[DFT (r2SCAN)] LaPd5 (space group P6/mmm), (10-13) surface: surface energy per unit area = 1.6 J/m2
[DFT (r2SCAN)] Ca2Au6Si3(11-21) surface (space group P-62m, #189): surface energy per unit area = 0.9 J/m2
[r2SCAN+rVV10] Ni3In2S2(0001) surface (space group R-3m, #166), non-spin-polarized: work function φ = 4.8 eV
[Boltzmann transport with scattering in proportion to the density of states (r2SCAN's bands fitted to HSE06's, with spin-orbit coupling)] LaRhSe3 (space group Pnma), temperature: 600, bands: hse06, doping: 19: Seebeck coefficient α at 600 K for 10¹⁹ cm⁻³ electron doping with relaxation time τ ∝ 1/DOS = -412 μV K⁻¹, p-type Seebeck coefficient S (10¹⁹ cm⁻³, 600 K, DOS-proportional scattering) = 240 μV K⁻¹
[DFT (r2SCAN)] Mg3Ga2Se6 (space group R3, #146): B_0 = 36 GPa
[DFT (r2SCAN)] CaYAlSiO6(010) surface (space group Pc, #7): surface energy per unit area = 1.5 J/m2
[DFT (r2SCAN)] Ca2Pt3Si5 (space group Ibam): highest zone-centre vibrational wavenumber excluding the longitudinal-optical (LO) shift = 410 cm⁻¹, min. optical phonon freq. = 65 cm⁻¹, ν(Ca) for oscillation in unison with its own images = 190.5 cm⁻¹
[DFT (r2SCAN)] Ba3Lu2In2O9 (space group R32, #155): high-frequency dielectric constant ε_∞ (r2SCAN) = 4.20
[DFT (r2SCAN)] BaZnOTe (space group R3m, #160): net magnetic moment μ = 0.0 μB per atom
[Boltzmann equation in r2SCAN+U] Cu2CoB2O6 (space group P2_1/c, #14) (remark: without scattering by spins): κ_lat anisotropy ratio (max/min) at room temperature from BTE calculations using r2SCAN with a Hubbard U correction = 2.08, minimum over directions of the lattice thermal conductivity κ_l at room temperature from Boltzmann transport using r2SCAN with a Hubbard U correction = 2.60 W/(m K), κ_l,avg at room temperature and grain size d = 50 nm from r²SCAN+U = 2.7 W/(m K)
[an optimally tuned hybrid (PBE-based, with a spin-orbit correction)] Ag2MgGeS4 (space group Pc, #7): calculated E_g,dir − E_g,fund (OT hybrid functional) = 0.00 eV
[an optimally tuned hybrid (PBE-based)] Ba4Zr3O10 (space group I4/mmm, #139): tuned short-range Hartree–Fock exchange fraction = 24.1 %, Wannier spread Ω of the orbital used for tuning = 1.56 Å²
[HSEsol] stannite Cu2HgGeTe4: net magnetic moment μ = 0.0 μB per atom
[r2SCAN+rVV10] Sc3AuO(001) surface (space group Imma, #74): work function φ = 3.0 eV
[DFT (r2SCAN)] K2MgS2(010) surface (space group Ibam, #72): ionization energy = 4.0 eV
[r2SCAN+U] Gd3CuO6 (space group Amm2) (remark: without LO-TO splitting): highest phonon wavenumber at q = 0 (without LO–TO splitting) = 640 cm⁻¹
[DFT (r2SCAN)] half-Heusler MgAuSn(100) surface: work function φ = 4.3 eV
[DFT (r2SCAN)] UNiAs2(100) surface (space group P4/nmm, #129): work function φ = 4.0 eV
[HSE06+D3] Hg2CdTe2S (space group Cmc2_1, #36): calculated lowest direct bandgap = 0.75 eV, calculated electronic band gap E_g with SOC included = 0.56 eV, crystal density = 7.33 g/cm3, formation energy with respect to competing phases = 54 meV per atom
[r2SCAN+D4] TiSeCl (space group Pnma, #62): largest atomic magnetic moment = 0.72 Bohr magnetons, magnetization = 0.00 T, spin polarization ratio at the Fermi energy (absolute value) = 0.00 %, FM stabilisation energy against the most favourable competing order = -21 meV per magnetic atom
[DFT (r2SCAN)] thiospinel CuIr2S4 (space group Fd-3m): net magnetic moment μ = 0.0 μB per atom
[DFT (r2SCAN)] Fe4Co8GaSi3 (space group R-3m, #166): B_0 = 228 GPa
[DFT (r2SCAN)] La2GdO3 (space group P-3m1), (0001) surface: surface energy per unit area = 1.0 J/m2
[fully quasi-harmonic phonons in HSE06 (with r2SCAN's k-mesh correction)] ZrSiO4 (space group I41/amd): full-QHA orientation-averaged linear expansion coefficient α_L at room temperature with the HSE06 hybrid functional = 2.9 ×10⁻⁶ K⁻¹ [observed: linear thermal expansion coefficient = 4.5 10⁻⁶/K (zircon, 298 to 1273 K, mean)]
[Boltzmann equation in the hybrid HSE06] SrPtO3 (space group Cmcm, #63), temperature: 300: Tr(κ_ph)/3 at room temperature at the HSE06 level = 29.1 W/(m K), phonon thermal conductivity κ_ph in the direction where it is lowest, from the Boltzmann equation with HSE06 at room temperature = 12.78 W/(m K), max/min LTC anisotropy at room temperature (DFT-HSE06 + BTE) = 4.02, mean ratio of phonon linewidth to phonon frequency at room temperature from the Boltzmann equation with HSE06 force constants = 0.65 %, relative weight of the Wigner coherence term in κ_lat at room temperature (BTE with the HSE06 hybrid functional) = 0.51 %
[DFT (r2SCAN)] Nb2Mn3Al (space group P6_3/mmc, #194): largest atomic magnetic moment = 2.85 Bohr magnetons, magnetization = 0.00 T, spin polarization ratio at the Fermi energy (absolute value) = 0.00 %, FM stabilisation energy against the most favourable competing order = -185 meV per magnetic atom
[DFT (r2SCAN)] Sr3Bi2Nb3O14 (space group P-1, #2) (remark: the magnetic order is undecided): largest atomic magnetic moment = 0.13 Bohr magnetons, magnetization = 0.03 T
[DFT (r2SCAN)] Hf2SnC MAX phase (space group P63/mmc): E_form = -0.8 eV atom⁻¹
[DFT (r2SCAN)] Ruddlesden–Popper Sr3Ti2O7(001) surface: ionization energy = 4.0 eV
[DFT (r2SCAN)] Nb2Ga3 (space group P4/m, #83): E_form = -0.3 eV atom⁻¹
[DFT (r2SCAN)] IrMoO6 (space group P2_1/c, #14): net magnetic moment μ = 0.0 μB per atom
[DFT (r2SCAN)] CaCuAs2 (space group Pnma, #62): crystal density = 5.28 g/cm3, formation energy with respect to competing phases = 28 meV per atom, cohesion energy = 3.61 eV atom⁻¹, DOS at the Fermi level = 0.50 per eV per atom